Simulation summary

1. Bi2O2Se (P-3, #147): r2SCAN meta-GGA (remark: without LO-TO splitting) top zone-centre optical mode 540 cm⁻¹
2. NaSr3SbO6 (R-3c, #167): r2SCAN meta-GGA (remark: without LO-TO splitting) top zone-centre optical mode 644 cm⁻¹
3. NaGe3P3 (Pmc21): r2SCAN+rVV10 (remark: without LO-TO splitting) top zone-centre optical mode 403 cm⁻¹
4. LuY2ScCl6 (Cm): r2SCAN+rVV10 (remark: without LO-TO splitting) top zone-centre optical mode 285 cm⁻¹